[r²SCAN+U] Ni4SrO8 (R-3m): average vibrational frequency of the strontium atoms = 124 cm^-1, average vibrational frequency of the nickel atoms = 339 cm^-1, average vibrational frequency of the oxygen atoms = 494 cm^-1
[r²SCAN+U] Ba2VB2O6 (C2/m): average vibrational frequency of the barium atoms = 108 cm^-1, average vibrational frequency of the vanadium atoms = 243 cm^-1, average vibrational frequency of the boron atoms = 884 cm^-1, average vibrational frequency of the oxygen atoms = 453 cm^-1
[DFT-r2SCAN] rorisite (CaClF) (P4/nmm): average vibrational frequency of the calcium atoms = 193 cm^-1, average vibrational frequency of the chlorine atoms = 164 cm^-1, average vibrational frequency of the fluorine atoms = 279 cm^-1
[DFT-r2SCAN] Na2UTeO7 (Ama2): average vibrational frequency of the sodium atoms = 161 cm^-1, average vibrational frequency of the uranium atoms = 155 cm^-1, average vibrational frequency of the tellurium atoms = 259 cm^-1, average vibrational frequency of the oxygen atoms = 425 cm^-1
[DFT-r2SCAN] LaMgSn2 (I-42m): mean phonon frequency = 115 cm^-1, Debye temperature from the mean lattice vibrational frequency = 220 K, largest gap in the vibrational density of states (VDOS) = 32 cm^-1, energy of zero-point lattice vibrations = 21.3 meV per atom, specific heat c_v at 298 K = 0.242 J/(g K)
[DFT-r2SCAN] GaMnGe (P4/nmm): average vibrational frequency of the manganese atoms = 177 cm^-1, average vibrational frequency of the gallium atoms = 134 cm^-1, average vibrational frequency of the germanium atoms = 152 cm^-1
[r²SCAN+rVV10] RbI3 (Pnma): average vibrational frequency of the rubidium atoms = 61 cm^-1, average vibrational frequency of the iodine atoms = 70 cm^-1
[DFT-r2SCAN] NaTi2(PO4)3 (R-3c): average vibrational frequency of the sodium atoms = 161 cm^-1, average vibrational frequency of the titanium atoms = 327 cm^-1, average vibrational frequency of the phosphorus atoms = 644 cm^-1, average vibrational frequency of the oxygen atoms = 504 cm^-1
[r²SCAN+U] Fe3B2O6 (Pnnm): average vibrational frequency of the iron atoms = 194 cm^-1, average vibrational frequency of the boron atoms = 882 cm^-1, average vibrational frequency of the oxygen atoms = 491 cm^-1
[DFT-r2SCAN] Gd2SrO4 (Pnma): average vibrational frequency of the strontium atoms = 134 cm^-1, average vibrational frequency of the gadolinium atoms = 140 cm^-1, average vibrational frequency of the oxygen atoms = 354 cm^-1
[DFT-r2SCAN] BaSr2CuF8 (P-1): average vibrational frequency of the barium atoms = 113 cm^-1, average vibrational frequency of the strontium atoms = 141 cm^-1, average vibrational frequency of the copper atoms = 205 cm^-1, average vibrational frequency of the fluorine atoms = 252 cm^-1
[r²SCAN+U] MnCoYBaO5 (Cm): mean phonon frequency = 276 cm^-1, Debye temperature from the mean lattice vibrational frequency = 530 K, largest gap in the vibrational density of states (VDOS) = 0 cm^-1, energy of zero-point lattice vibrations = 51.4 meV per atom, specific heat c_v at 298 K = 0.451 J/(g K)
[DFT-r2SCAN] Nb16Ba3O23 (Cmmm): mean phonon frequency = 324 cm^-1, Debye temperature from the mean lattice vibrational frequency = 622 K, largest gap in the vibrational density of states (VDOS) = 15 cm^-1, energy of zero-point lattice vibrations = 60.3 meV per atom, specific heat c_v at 298 K = 0.370 J/(g K)
[DFT-r2SCAN] ZnMg2F6 (P-3m1): average vibrational frequency of the magnesium atoms = 349 cm^-1, average vibrational frequency of the zinc atoms = 182 cm^-1, average vibrational frequency of the fluorine atoms = 311 cm^-1
[DFT-r2SCAN] TaSnO3 (C2): mean phonon frequency = 330 cm^-1, Debye temperature from the mean lattice vibrational frequency = 632 K, largest gap in the vibrational density of states (VDOS) = 50 cm^-1, energy of zero-point lattice vibrations = 61.3 meV per atom, specific heat c_v at 298 K = 0.280 J/(g K)
[r²SCAN+U] CrCaF6 (R-3): average vibrational frequency of the calcium atoms = 216 cm^-1, average vibrational frequency of the chromium atoms = 384 cm^-1, average vibrational frequency of the fluorine atoms = 290 cm^-1
[r²SCAN+U] SnGeVO6 (P42nm): average vibrational frequency of the tin atoms = 213 cm^-1, average vibrational frequency of the germanium atoms = 266 cm^-1, average vibrational frequency of the vanadium atoms = 319 cm^-1, average vibrational frequency of the oxygen atoms = 488 cm^-1
[DFT-r2SCAN] NbRhBa2O6 (Fm-3m): average vibrational frequency of the barium atoms = 115 cm^-1, average vibrational frequency of the rhodium atoms = 245 cm^-1, average vibrational frequency of the niobium atoms = 257 cm^-1, average vibrational frequency of the oxygen atoms = 413 cm^-1
[DFT-r2SCAN] YbB2O4 (Pbcn): mean phonon frequency = 562 cm^-1, Debye temperature from the mean lattice vibrational frequency = 1078 K, largest gap in the vibrational density of states (VDOS) = 92 cm^-1, energy of zero-point lattice vibrations = 104.5 meV per atom, specific heat c_v at 298 K = 0.411 J/(g K)
[DFT-r2SCAN] Ba2Ge (Pnma): average vibrational frequency of the barium atoms = 68 cm^-1, average vibrational frequency of the germanium atoms = 102 cm^-1
[DFT-r2SCAN] Mg2PtSi (P63/mmc): average vibrational frequency of the magnesium atoms = 244 cm^-1, average vibrational frequency of the platinum atoms = 102 cm^-1, average vibrational frequency of the silicon atoms = 274 cm^-1
[r²SCAN+U] BaFe2P2O8 (P1): average vibrational frequency of the barium atoms = 84 cm^-1, average vibrational frequency of the iron atoms = 199 cm^-1, average vibrational frequency of the phosphorus atoms = 636 cm^-1, average vibrational frequency of the oxygen atoms = 497 cm^-1
[DFT-r2SCAN] Sr2GaNbO6 (I4/m): average vibrational frequency of the strontium atoms = 128 cm^-1, average vibrational frequency of the gallium atoms = 236 cm^-1, average vibrational frequency of the niobium atoms = 269 cm^-1, average vibrational frequency of the oxygen atoms = 408 cm^-1
[DFT-r2SCAN] Ba3InB3O9 (R-3): average vibrational frequency of the barium atoms = 107 cm^-1, average vibrational frequency of the indium atoms = 170 cm^-1, average vibrational frequency of the boron atoms = 886 cm^-1, average vibrational frequency of the oxygen atoms = 454 cm^-1
[r²SCAN+rVV10] KLaSiS4 (P21): average vibrational frequency of the potassium atoms = 100 cm^-1, average vibrational frequency of the lanthanum atoms = 105 cm^-1, average vibrational frequency of the silicon atoms = 401 cm^-1, average vibrational frequency of the sulfur atoms = 234 cm^-1
[DFT-r2SCAN] TaZr2C2 (C2/c): average vibrational frequency of the zirconium atoms = 196 cm^-1, average vibrational frequency of the tantalum atoms = 156 cm^-1, average vibrational frequency of the carbon atoms = 564 cm^-1
[DFT-r2SCAN] ScBaSe2F (P4/mmm): average vibrational frequency of the barium atoms = 75 cm^-1, average vibrational frequency of the scandium atoms = 223 cm^-1, average vibrational frequency of the selenium atoms = 128 cm^-1, average vibrational frequency of the fluorine atoms = 239 cm^-1
[DFT-r2SCAN] RuAsO4 (I41md): mean phonon frequency = 405 cm^-1, Debye temperature from the mean lattice vibrational frequency = 777 K, largest gap in the vibrational density of states (VDOS) = 44 cm^-1, energy of zero-point lattice vibrations = 75.3 meV per atom, specific heat c_v at 298 K = 0.451 J/(g K)
[DFT-r2SCAN] Zn2CaP2 (P-3m1): average vibrational frequency of the calcium atoms = 177 cm^-1, average vibrational frequency of the zinc atoms = 137 cm^-1, average vibrational frequency of the phosphorus atoms = 269 cm^-1
[DFT-r2SCAN] AlCu2Ba2F12 (P-1): mean phonon frequency = 273 cm^-1, Debye temperature from the mean lattice vibrational frequency = 524 K, largest gap in the vibrational density of states (VDOS) = 57 cm^-1, energy of zero-point lattice vibrations = 50.8 meV per atom, specific heat c_v at 298 K = 0.545 J/(g K)
[r²SCAN+rVV10] SnCs2Se3 (C2/m): average vibrational frequency of the cesium atoms = 52 cm^-1, average vibrational frequency of the tin atoms = 146 cm^-1, average vibrational frequency of the selenium atoms = 115 cm^-1
[r²SCAN+rVV10] NaCl-type LaAs: average vibrational frequency of the lanthanum atoms = 110 cm^-1, average vibrational frequency of the arsenic atoms = 138 cm^-1